When orthorhombic ordered Nb<sub>0.5</sub>Ta<sub>0.5</sub>O<sub>2</sub> [Pmn2<sub>1</sub>] is calculated with DFT (PBEsol), the density of states within about 0.4 eV of the Fermi level is 0.425 states/eV per atom. When PbZrO2Se [P4mm] (+1% biaxial strain in the (100) plane) is calculated with DFT (LDA), the volume is 19.0 Å³/atom. When La2YSc3O9 [P4/mmm] is calculated with DFT (r2SCAN), the volume is 13.1 Å³/atom. We ran PBE+D3(BJ) on W2S3Te [Pmc21] (-3.6% uniaxial strain along [100], other dimensions held) and found that its energy relative to the unstrained cell is 18.95 meV/atom and its uniaxial stress, positive in tension is -9.094 GPa. When hcp Ir [P63/mmc] is calculated with optB88-vdW, the lowest optical phonon at the zone centre (negative if imaginary) is 117.3 cm⁻¹. When tetragonal MnPtSn [P4<sub>2</sub>/mmc] is calculated with DFT (r2SCAN), the energy of formation is -0.51 eV/atom. We ran DFT (PBEsol) on monoclinic CdZnNb<sub>2</sub>Se<sub>7</sub> [C2] (remark: doubtful) and found that its mean electron mass is 0.80 m_e. We ran rev-vdW-DF2 on ScBN2 [P-6m2] and found that its volume is 15.2 Å³/atom. We ran PET-OMAD-S (machine-learned potential) on tetragonal Ga<sub>4</sub>AsPN<sub>2</sub> [P-42m] and found that its elastic constant C44 is 73.95 GPa, its Poisson's ratio (Hill average) is 0.248, its Vickers hardness (empirical estimate) is 10.08 GPa, its longitudinal speed of sound in a polycrystal is 6.078 km/s, its transverse speed of sound in a polycrystal is 3.517 km/s and its elastic Debye temperature is 462.4 K. We ran DFT (LDA) on trigonal hafnium ditelluride [P-3m1] (+3.6% biaxial strain in the (0001) plane) and found that its computed band gap is 0.00 eV. When trigonal SnCSi<sub>2</sub>O<sub>8</sub> [P3m1] is calculated with HSE06@PBE, the computed band gap is 4.69 eV. We ran DFT (r2SCAN) on ZrPt3Se8 [P2/m] (+1.6% biaxial strain in the (001) plane) and found that its density of states within about 0.4 eV of the Fermi level is 0.220 states/eV per atom. We ran DFT (LDA) on hexagonal ordered Si<sub>0.5</sub>Ge<sub>0.5</sub> [P6<sub>3</sub>/mmc] and found that its energy of formation is 0.29 eV/atom. We ran DFT (PBE) on trigonal Hg<sub>8</sub>SSe<sub>4</sub>Te<sub>3</sub> [P3m1] and found that its density is 7.438 g/cm³, its mean distance to the nearest neighbour is 2.734 Å, its lattice constant a is 4.513 Å, its lattice constant c is 29.57 Å and its mean distance from the Hg site to its 4 nearest neighbours is 2.769 Å. When InGaAl2O6 [R3] (-1% equibiaxial strain in (10-10)) is calculated with DFT (PBE), the computed band gap is 3.01 eV. We ran PBE0@PBE on monoclinic ordered Ge<sub>0.5</sub>Si<sub>0.5</sub>O<sub>2</sub> [P2<sub>1</sub>] and found that its computed smallest direct gap is 6.885 eV.